DFT results

Compound  Symmetry  Functional  Formation energy from the elements [eV atom⁻¹]
Sc8O7  P-3m1  r2SCAN meta-GGA  -2.9